Simulation summary

* BeMgSi2As4 (I-4, No. 82): DFT-LDA theoretical VBM–CBM gap 1.01 eV
* NbMg2O3 (P-3m1, No. 164), cell parameters taken from Mg2VO3: DFT (PBEsol) theoretical VBM–CBM gap 0.00 eV
* manganese(II) niobate (P42/mnm, No. 136): TASK theoretical VBM–CBM gap 1.48 eV
* Ni2MgSrSi2 (P-3m1, No. 164), cell parameters taken from SrMgPt2Si2: TPSS theoretical VBM–CBM gap 0.00 eV
* ordered In0.5Ga0.5S0.75Te0.25 (Pm, No. 6): r2SCAN+D4 theoretical VBM–CBM gap 1.29 eV
* Si2ZrGeO8 (I-42m, No. 121): r2SCAN meta-GGA (remark: doubtful) theoretical VBM–CBM gap 4.26 eV
* AgAuHf (I4mm, No. 107): HSE06 hybrid DFT theoretical VBM–CBM gap 0.00 eV
* NiLuC2 (P4/nmm, No. 129): AM05 theoretical VBM–CBM gap 0.00 eV
* tetramanganese nitride (Pm-3m, No. 221), (110)-plane biaxial strain: +1.5%: HSE06 hybrid DFT theoretical VBM–CBM gap 0.00 eV
* InScCS (P2/m, No. 10): OFR2 theoretical VBM–CBM gap 0.00 eV
* WTiCdO6 (P-31c, No. 163): HSE06 hybrid DFT theoretical VBM–CBM gap 4.17 eV
* VTiSnN4 (Cmc21, No. 36): r2SCAN+SOC theoretical VBM–CBM gap 0.00 eV
* Hg5MgTe6 (P3m1, No. 156), +1% [11-20] uniaxial strain: DFT (PBEsol) theoretical VBM–CBM gap 0.00 eV
* Sb4TeSe3Cl4 (P3m1, No. 156), cell parameters taken from Sb4TeSe3Br4: HSE06+D3 theoretical VBM–CBM gap 1.75 eV
* Ga6Au3Pd (P3m1, No. 156): BLYP theoretical VBM–CBM gap 0.00 eV
* PbGa4Zn3Sr2 (P-4m2, No. 115), +1.6% axial strain along [110] at fixed cross-section: r2SCAN meta-GGA theoretical VBM–CBM gap 0.00 eV